DFT results

compound	symmetry	case	method	remark	result
isolated neutral N–Lu diatomic system	-	spin treatment: unrestricted, state: lowest found	scalar-relativistic LDA	unlike r2SCAN's	net number of unpaired electrons at 0.2 Å 2; net number of unpaired electrons at 0.25 Å 2; net number of unpaired electrons at 0.3 Å 2; net number of unpaired electrons at 0.35 Å 2; net number of unpaired electrons at 0.4 Å 2; net number of unpaired electrons at 0.45 Å 2
H-passivated Si(001)-(2×1) with rebonded SB step edges	-	reaction H* + H* → H2(g) (recombinative desorption) at the two atoms of the upper terrace's last dimer (Ge-H and Ge-H), 4.73 nm² supercell	transition-state theory on HSE06-D3(BJ)//r2SCAN+rVV10 with a CCSD(T) cluster correction	r2SCAN+rVV10 missed its lab check on barriers	log10[k(400 °C)/s⁻¹] -3.2; log10[k(600 °C)/s⁻¹] 0.8; log10[k(800 °C)/s⁻¹] 3.2; log10[k(1000 °C)/s⁻¹] 4.9
the reaction NH3* → NH2* + H* on Si-terminated PtSi(011) (axes b < a < c)	-	-	harmonic transition-state theory on r2SCAN+rVV10//rev-vdW-DF2	the same calculation in rev-vdW-DF2 missed its lab check on barriers	lg(k_fwd/s⁻¹) at 200 °C 4.6; lg(k_fwd/s⁻¹) at 300 °C 6.0; lg(k_fwd/s⁻¹) at 400 °C 6.9; log10(k_rev/s⁻¹) at 300 °C, per site at unit coverages -2.2; log10 of the fraction of gas-phase collisions with the surface that lead to reaction at 300 °C 0.0
cleavage of the Si–F bond in the SiH2(SiH3)–F cluster model of halogen-etched silicon by OH⁻ in aqueous solution	-	3 extra explicit H2O, [etchant] = 1 M, associative pathway	r2SCAN-D4/SMD//B3LYP-D4	this method missed its lab check; the change with temperature is unreliable; rough, as its top isn't a saddle	base-10 logarithm of the per-bond Eyring rate in s⁻¹ at 80 °C and an etchant concentration of 1 mol L⁻¹ 6.7
gas-phase reaction Hf(CH3O)3Cp + cyclo[NHSiH2NHSiH2] → Hf(NHSiH2NHSiH2(cyclo[CHCHCHCHCH]))(CH3O)3	-	second reactant: a molecular model of a silazane ring of two Si; surface modeled: silicon nitride	ωB97X-D3(BJ)	-	r(Hf–C) of the reacting bond in the first reactant 2.51 Å; first-reactant Mayer bond order for the Hf–C bond that undergoes reaction 1.56; Hf Hirshfeld charge (first reactant) 0.73 e
clean Ru(0001) surface	-	N atom (bonded to 2 C and Hf) of intact adsorbed Hf(NMe2)4, coverage = 0.99/nm2	RPBE ΔSCF on r2SCAN+rVV10 geometries	not checked against measurements; the hole is probably overscreened in this small cell; a charge-transfer final state, so the main line may lie higher	N 1s core-electron binding energy shift (ΔCEBE) from N attached to 2 C and one Hf in an isolated Hf(NMe2)4 molecule after adding the work function of the surface without adsorbate -0.03 eV
H2O adsorbed on Mo(110), with half a layer of O in threefold hollows (2×1)	-	coverage 0.89 per nm², intact	rev-vdW-DF2	-	shortest O_ads–Mo_surf bond distance 2.33 Å
cubic gold (Au)	Fm-3m, no. 225	Ni substituting for Au at the unstable stacking fault for 1/6[11-2] slip on (111)	RPBE on r2SCAN geometries	not checked against measurements	ΔE_seg (site adjacent to the fault plane, nearest position, negative = segregation favored) 0.073 eV; E_seg at the most stable site near the fault, negative for binding 0.004 eV
clean W(110) surface	-	reaction HfCp(NMe2)3 → Hf(C5H5)(NMe2)2* + NMe2* (HfCp(NMe2)3 = (cyclopentadienyl)tris(dimethylamido)hafnium) at a full inhibitor layer of pyrrole (bound by pyrrole → C4H4N* + ½ H2; 4.7 per nm²), less one molecule per cell,, in-plane cell area 1.48 nm², pressure of the gas 10 Pa	transition-state theory on rev-vdW-DF2//r2SCAN+rVV10	not checked against measurements; from a constrained structure, not a true saddle; the final products' energy is unknown; the inhibitors move aside, over an unknown barrier; with estimated vibrations	log10 of the net rate per site in s⁻¹ at 150 °C, ignoring competing reactions -27.0; log10 of the net rate per site in s⁻¹ at 250 °C, ignoring competing reactions -23.2; log10 of the net rate per site in s⁻¹ at 350 °C, ignoring competing reactions -20.6
C54 TiSi2(001) / about 5 Å of melt-quenched TiN / C54 TiSi2(001) junction	-	mean of 3 small samples, listed from the bottom up, close-packed rows parallel, with a the shortest axis and c the longest	r2SCAN meta-GGA	this method missed its lab check; a learned potential made the glass; the film has reacted with the leads; the parted faces rebuild; it has moments that may be an artifact	relaxed work of separation at the weakest rigid cut 2.71 J m⁻²
the gas-phase ion-pair formation e⁻ + ClCN → CN⁻ + Cl⁺ + e⁻	-	parent molecule: cyanogen chloride	PBE0-D3(BJ)//ωB97X-D3(BJ)	not checked against measurements	thermodynamic threshold energy at 0 K 13.67 eV
diffusion of subsurface N toward the Rh(111) surface	-	surface coverage of 5.3 N atoms per nm², 3 per supercell, most weakly adsorbed atom going from its most favorable site no deeper than 2.15 Å to its most favorable surface site, the rest left on the surface	RPBE + harmonic transition-state theory on rescaled rev-vdW-DF2 geometries and vibrations	not checked against measurements	decadic logarithm of the 200 °C rate coefficient in s⁻¹ 7.9; decadic logarithm of the 300 °C rate coefficient in s⁻¹ 8.8; decadic logarithm of the 400 °C rate coefficient in s⁻¹ 9.5
tetragonal YNi4As2	P4_2/mnm, no. 136	cell and coordinates from the r²SCAN meta-GGA	r2SCAN + SOC + Boltzmann transport with a constant relaxation time	the same calculation in r2SCAN missed its lab check on Hall coefficients for a constant mean free path; a component's sign depends on the scattering that is assumed	ordinary RH (B ∥ a, B → 0, 295 K) 2.05 ×10⁻¹⁰ m³/C; ordinary weak-field Hall coefficient at 295 K with the field along the c axis (negative for electron-like carriers) 7.89 ×10⁻¹⁰ m³/C; ordinary Hall coefficient R0 in the weak-field limit at 295 K, averaged over directions (negative for electron-like carriers) 4.00 ×10⁻¹⁰ m³/C
reactant complex for gas-phase oxidative addition of CH3OH to PtCl2(CO) to give PtH(CH3O)Cl2(CO)	-	calculated as a singlet	ωB97X-D3(BJ)	-	length of the O–H bond that is cleaved in the reaction 0.97 Å; oxygen-hydrogen bond order from Mayer analysis for the bond that the reaction breaks 0.92; Pt–O distance (bond formed in the reaction) 2.09 Å; Mayer bond order (MBO) of the Pt–O bond created during the reaction 0.37; Pt–H distance (bond formed in the reaction) 2.49 Å; Mayer bond order (MBO) of the Pt–H bond created during the reaction 0.00
HBr on Br-covered, Si-terminated TiSi2(111) (C54 phase, Br coverage 8.8 nm⁻²)	-	supercell area of 1.36 nm²	RPBE//rev-vdW-DF2	the same calculation in rev-vdW-DF2 missed its lab check on clean surfaces; the surface itself rearranges; an adsorbed state may be short-lived; the layer has a lower arrangement that the search missed; the search may have missed a lower arrangement of the layer; may include a further rebuilding of the surface; the layer is metastable	adsorption energy ΔE_ads (exothermic negative) 0.07 eV; E_ads − E_ads(clean surface), positive if weaker 0.03 eV
cubic copper (Cu)	Fm-3m, no. 225	uniaxial tension along [111] superimposed on a constant hydrostatic pressure of 4 GPa, other stress components relaxed, stress and strain relative to the hydrostatic state	r2SCAN meta-GGA	past the first instability in r2SCAN	Cauchy stress at 22.5% tensile strain 27.7 GPa; Cauchy stress at 25% tensile strain 27.7 GPa; Cauchy stress at 27.5% tensile strain 27.4 GPa; Cauchy stress at 30% tensile strain 26.5 GPa
gas-phase reaction B(OEt)3 + H2O → B(OH)(OEt)2 + EtOH	-	-	ωB97M-V//PBE0-D3(BJ)	not checked against measurements	reaction enthalpy at 298 K 7.0 kJ/mol; Gibbs free energy of reaction at 298 K and 1 bar -3 kJ/mol; Gibbs free energy of reaction at 500 K and 1 bar -11 kJ/mol; Gibbs free energy of reaction at 700 K and 1 bar -20 kJ/mol
non-crystalline In2O3	-	O atom (neighbours In at 2.03 Å (which has 5 O), In at 2.21 Å (5 O), In at 2.29 Å (6 O), In at 2.29 Å (6 O); 2.66 Å from the defect) at an O vacancy holding one H (charge +1; as H on metal; the missing O was bonded to 4 In; nearest metals In at 1.9 Å, In at 2.2 Å, In at 2.3 Å, In at 2.5 Å and In at 3.7 Å)	r2SCAN meta-GGA	not checked against measurements; a learned potential made the glass; without the cell's charged background, about 0.2 eV higher per unit of positive charge; with the core hole its sign may differ	initial-state contribution to the O 1s binding energy shift from the average over O atoms in the defect-free film 0.68 eV; initial-state oxygen 1s core-electron binding energy minus that of the same atom without the defect 0.38 eV
amorphous 1:1:4 indium-gallium-zinc oxide	-	O atom (neighbours Ga at 1.86 Å (which has 4 O), Zn at 1.96 Å (3 O), In at 2.09 Å (5 O); 2.67 Å from the defect) at an O vacancy (charge +1; the missing O was bonded to 1 In and 2 Zn; nearest metals Zn at 1.6 Å, Zn at 1.7 Å, Zn at 2.7 Å, In at 3.0 Å and In at 3.1 Å)	r2SCAN meta-GGA	a learned potential made the glass; it may ionize in a larger cell; this form is never the stable one in HSE06	s contribution to the local spin moment in the PAW sphere 0.003 electrons; on-site p spin magnetisation within the PAW radius 0.038 electrons
gaseous CoCl(OH)	-	name: chloro(hydroxo)cobalt	ωB97M-V//ωB97X-D3(BJ)	-	ground state multiplicity M 4
InGaZnO4 in a low-density amorphous state at 5.24 g/cm³	-	Zn atom (bonded to 3 O at 1.86 to 2.01 Å), undefected host, quenched structure no. 1	r2SCAN meta-GGA	such values missed their lab check; a learned potential made the glass	⁶⁷Zn quadrupolar coupling constant C_Q 46.6 MHz; quadrupolar asymmetry 0.79
Mo6 cluster on Ta(110)	-	unreacted with the surface	RPBE	the same calculation in r2SCAN+rVV10 missed its lab check	energy of the heaped or upright form less the flat-lying form 1.50 eV
SiO2/4H-SiC stack with (0001) and (000-1) interfaces (model 3)	-	Si atom (bonded to 3 O at 1.60 to 1.64 Å and 1 C at 1.88 Å; 1.3 Å into the amorphous SiO2 from the interface at the C face (000-1) of 4H-SiC) in a stack	PBEsol ΔSCF on HSE06 geometries	atoms' shifts narrowly missed their lab check; one small model of the interface; the frozen core made Si's shifts 12% too large in test molecules; includes this model's interface dipole	Si 2p chemical shift from the average binding energy in the bulk-like region of the 4H-SiC 1.69 eV; Si 2p binding energy shift due to initial-state effects, relative to the average inside the 4H-SiC 0.79 eV; final-state part of the Si 2p CLS (vs. 4H-SiC interior mean) 0.90 eV
aqueous conversion of [Sb(C2H6O7P2)(OH)(H2O)] (seesaw, singlet, ligand bound by 2 phosphoryl O, protonated at alcohol O and phosphoryl O ×2) to [Sb(C2H5O7P2)(H2O)2] (square pyramidal, singlet, ligand bound by 1 alcohol O and 2 phosphoryl O, protonated at phosphoryl O ×2)	-	balanced by liquid water; ligand, in any protonation state: 1-hydroxyethane-1,1-diphosphonate	LC-ωPBE-D3(BJ)/SMD//B3LYP-D4 with no outer waters	not checked against measurements	ΔG° at 25 °C 8.6 kJ/mol